Simulation summary

Formula; Method; Remark; Result
isolated Fe adatom on Ir(111) at an A step (square microfacet); transition-state theory on r2SCAN+rVV10; "this method missed its lab check on barriers; the prefactor is assumed, and may be tenfold off"; "rate per path of descending the step by exchange (25 °C) 0.010 s⁻¹; rate per path of descending the step by exchange (100 °C) 8.1 s⁻¹; rate per path of descending the step by exchange (250 °C) 17000 s⁻¹; rate per path of descending the step by exchange (400 °C) 1.2e+06 s⁻¹"
a single In adatom at a B step (with a triangular microfacet) of Ag(111); transition-state theory on r2SCAN+rVV10; "this method missed its lab check on barriers; the prefactor is assumed, and may be tenfold off; only a scale, as the barrier is under 3 kT"; "rate per path of descending the step by exchange (100 °C) 7.1e+10 s⁻¹; rate per path of descending the step by exchange (250 °C) 1.5e+11 s⁻¹; rate per path of descending the step by exchange (400 °C) 2.2e+11 s⁻¹"
isolated Sb adatom on Pd(111) at an A step (square microfacet); transition-state theory on PBEsol; "the same calculation in r2SCAN+rVV10 missed its lab check on barriers; the prefactor is assumed, and may be tenfold off; only a scale, as the barrier is under 3 kT"; rate per path of descending the step by exchange (400 °C) 1.1e+11 s⁻¹